Calculations on AuK<sub>2</sub>Sb in Cmcm, #63 with PET-OMAD-S (machine-learned potential) (remark: without LO-TO splitting) yield a highest-frequency Γ mode without LO–TO splitting of 181 cm-1.

Calculations on ZnCuBa<sub>2</sub> in R3m, #160 (at 4.5 GPa) with WC yield a DOS within ~0.2 eV of E<sub>F</sub> of 0.877 states/eV per atom and a Fermi velocity averaged over the Fermi surface of 3.485 10⁵ m/s.

Calculations on ZnCd<sub>5</sub>Te<sub>2</sub>S<sub>2</sub>Se<sub>2</sub> in Cm, #8 with r2SCAN yield a volume of 28.5 A^3/atom.

With HSEsol+SOC, we obtain for TiCu<sub>3</sub>LiTe<sub>4</sub> in P-43m, #215 (+4.5% biaxial strain in the (111) plane) a calculated E<sub>g</sub>^dir of 2.069 eV, a strain-induced change in total energy of 17.93 meV per atom and a mean in-plane stress (negative in compression) of 2.568 GPa.

Calculations on ZnMg<sub>4</sub>S<sub>4</sub>Te in I-4, #82 with HSE06 yield a calculated E<sub>g</sub>^dir of 3.694 eV.

Calculations on Y4TeSe3At4 in Cm with DD-r2SCANH+SOC yield a calculated band gap E<sub>g</sub> of 2.52 eV.

With MACE-MPA-0+D3(BJ) (machine-learned potential), we obtain for Hf<sub>3</sub>Sr<sub>2</sub>BaO<sub>9</sub> in P4/mmm, #123 a Hill-averaged shear modulus G<sub>H</sub> of 101.2 GPa, a Hill Young's modulus E<sub>H</sub> of 252.7 GPa, a C<sub>11</sub> of 337.7 GPa, a C<sub>12</sub> of 84.25 GPa, a C<sub>13</sub> of 82.35 GPa and a C<sub>33</sub> of 336.8 GPa.

Calculations on Al<sub>4</sub>Sr<sub>2</sub>BaO<sub>9</sub> in R-3m, #166 with PBEsol yield a density of 5.232 g/cm3, a mean nearest-neighbour (NN) spacing of 2.025 Å, a lattice parameter a of 5.346 Å, a c-axis length of 21.71 Å and an average distance from the Al site to its 6 nearest neighbors of 1.953 Å.

Calculations on BeCsAs in P6<sub>3</sub>/mmc, #194 with r2SCAN yield an electron effective mass m* of 0.34 m_0.

Calculations on BiCu<sub>2</sub>LaO<sub>2</sub>Se<sub>2</sub> in P4mm, #99 (+1% biaxial strain in the (100) plane) with rMS-RPBEl yield a volume of 18.1 A^3/atom.

With RPA@r2SCAN, we obtain for Mo<sub>3</sub>B<sub>4</sub> in Immm, #71 a formation enthalpy of -0.42 eV per atom.

Calculations on RhPdZnGa in P4mm with PBEsol (remark: without LO-TO splitting) yield a highest-frequency Γ mode without LO–TO splitting of 221 cm-1.

Calculations on Fe<sub>4</sub>SbAs in Imma, #74 with optB88-vdW yield a net magnetization of 1.55 μB/atom.

With PBEsol, we obtain for Cu<sub>4</sub>NbIn in F-43m, #216 a formation enthalpy of 0.09 eV per atom.

Calculations on Cd<sub>3</sub>MgSe<sub>2</sub>Te<sub>2</sub> in Amm2, #38 with MS0 yield a calculated E<sub>g</sub>^dir of 1.173 eV.

Calculations on Sc<sub>3</sub>Se<sub>2</sub>P<sub>2</sub> in C2/m, #12 with r2SCAN+D3(BJ) yield a formation enthalpy of -1.59 eV per atom.